Calculated properties

compound & space group & system & functional & remark & result \\
\hline
KScOsO6 & F-43m & - & DFT (r2SCAN) & - & density 5.04 g/cm³; energy above competing phases 98 meV/atom; cohesive energy 5.26 eV/atom \\
Li3H2F & Cmc21 & - & DFT (r2SCAN) & - & electronic permittivity by r2SCAN 2.56 \\
NaLuTe2 & R-3m & - & r²SCAN, of the electrons alone, at long wavelengths & - & birefringence 0.372; refractive index 2.577 \\
ordered K0.5Na0.5Sn2 & F-43m & - & r²SCAN, for the best-conducting or the mean polarisation & above a zero of ε1 at 3.70 eV that is too damped to count & energy of the lowest plasmon for the best-conducting or the mean polarisation 12.22 eV \\
ZnScON & P3m1 & - & DD-r²SCANH with spin-orbit coupling & - & computed band gap 4.3 eV \\
ordered PtSe0.5S0.5 & P-4m2 & - & DFT (r2SCAN) & - & static dielectric constant 15 \\
lithium tetraiodoindate (LiInI4) & I-4 & - & DFT (LDA) & - & density 4.78 g/cm³ \\
zirconium diarsenide (ZrAs2) & P4/nmm & - & DFT (r2SCAN) & - & logarithmic mean energy of the phonons that couple in r2SCAN 16.2 meV; London penetration depth without defects in r2SCAN 46 nm; coherence length without defects in r2SCAN 503 nm; spread of the superconducting gap over the Fermi surface in r2SCAN 42 %; product of λ and the phonons' mean square energy in r2SCAN 184 meV² \\
CaHfO3 & Cmcm & - & DFT (r2SCAN) & - & net magnetic moment 0.0 μB/atom \\
CaY2H4O2 & I4/mmm & - & hybrid DFT (HSE06) & - & computed least direct gap 3.15 eV \\
CaPb3F8 & Pm-3m & - & DD-RSH-CAM with spin-orbit coupling & - & computed excess of the least direct gap over the band gap by DD-RSH-CAM 0.17 eV \\
Y3Mg3RuCl & P4/nmm & - & r²SCAN+rVV10 & - & spin polarisation of the current, negative for the minority spin 0.0 %; root-mean-square Fermi velocity 4.38 10⁵ m/s; lowest plasma frequency of any direction 0.35 eV; resistivity times mean free path 30.0 10⁻¹⁶ Ω m²; resistivity times mean free path, along the best axis 20.2 10⁻¹⁶ Ω m²; highest plasma frequency of any direction 3.53 eV \\
MgPtP & F-43m & - & DFT (r2SCAN) & - & volume 17 Å³/atom \\
molybdenum dioxydibromide (MoO2Br2) & Cc & - & r²SCAN+rVV10 & - & net magnetic moment 0.0 μB/atom \\
HfPI & Pmmn & - & hybrid DFT (HSE06) & - & computed band gap 0.7 eV \\
Ba(SeH)I & P212121 & - & r²SCAN+rVV10 & - & bulk modulus 28 GPa \\
CuSn2 & I4/mcm & - & DFT (r2SCAN) & - & net magnetic moment 0.0 μB/atom \\
Th2Co2Sn & Cmmm & - & DFT (r2SCAN) & - & net magnetic moment 0.0 μB/atom \\
K3Sn2O3Br & P-3m1 & gap: G0W0 & the Bethe-Salpeter equation (on r²SCAN's bands) & - & binding energy of the lowest singlet exciton by the Bethe-Salpeter equation 0.442 eV; separation of the first bright exciton from the lowest singlet 0.000 meV; total oscillator strength of the first bright exciton 3.10 per nm³; best-polarised oscillator strength of the first bright exciton 4.6 per nm³; height of the lowest singlet exciton above the lowest triplet 439.8 meV \\
tetragonal lithamide & - & - & r²SCAN+rVV10 & - & net magnetic moment 0.0 μB/atom \\
Cs2Cu2TiSe4 & P42/mcm & - & hybrid DFT (HSE06) & - & computed least direct gap 2.69 eV \\
Mg2AuAl3 & P63/mmc & wavelength: 300, thickness: 10 & PBEsol, from the optical spectrum & - & plasma energy of the free electrons 5.13 eV \\
KNb2S4 & P-6m2 & - & r²SCAN+rVV10 & - & volume 22 Å³/atom \\
Ac3AlO6 & Cmc21 & - & DFT (r2SCAN) & - & formation energy -3.6 eV/atom \\